rev-vdW-DF2 run on CsORb (R-3m) finished: formation energy = -1.10 eV/atom
r2SCAN meta-GGA run on ThCo4Sn (F-43m) finished: volume = 15.8 Å³/atom
r2SCAN meta-GGA run on ScCo2Si (Fm-3m) finished: volume = 12.5 Å³/atom
r2SCAN+rVV10 run on CsO₃Ru (P6₃/mmc) finished: formation energy = -1.32 eV/atom
r2SCAN+rVV10 run on Ba4PdH2F6 (I4/mmm) finished: density = 5.23 g/cm³, energy above competing phases = 19 meV/atom, cohesive energy = 4.89 eV/atom
r2SCAN meta-GGA run on MoN₂Ni (P6₃/mmc) finished: volume = 9.4 Å³/atom
r2SCAN meta-GGA run on Ni₃Sn₄Th₃ (I-43d) finished: formation energy = -0.64 eV/atom
r2SCAN meta-GGA run on Au₃LiNa₄O₄ (Pmn2₁) finished: density = 6.35 g/cm³, energy above competing phases = 14 meV/atom
r2SCAN+U run on Cl₆Mn₂Na (C2/m) finished: net magnetic moment = 1.00 μB/atom
r2SCAN+rVV10 run on CsMnSe₃Ti (Cmcm) (remark: the magnetic order is undecided) finished: net magnetic moment = 0.00 μB/atom
r2SCAN+U run on Fe₂O₃ (Cm) finished: formation energy = -1.63 eV/atom; vs observed: Fe2O3 (α, R-3c): formation enthalpy = -824.25 kJ/mol (298 K)
DFT (PBE) run on Cr₂NiTe₄ (C2/m) finished: formation energy = -0.16 eV/atom
r2SCAN meta-GGA run on Ba₂La₂O₉Th₂ (C2/m) finished: formation energy = -3.56 eV/atom
r2SCAN meta-GGA run on Bi₂FeTm₆ (P-62m) finished: volume = 26.6 Å³/atom
r2SCAN meta-GGA run on LiSc2Al3 (R-3m) finished: formation energy = -0.39 eV/atom
r2SCAN, harmonic run on BCs₄I₃Se₂ (P4/mmm) finished: lowest optical phonon at Γ (negative if imaginary) by r2SCAN = 9 cm⁻¹, highest phonon at Γ without the LO shift by r2SCAN = 1196 cm⁻¹, lowest phonon among the waves that double the cell (negative if imaginary) by r2SCAN = -3 cm⁻¹, top of the phonon spectrum by r2SCAN = 1207 cm⁻¹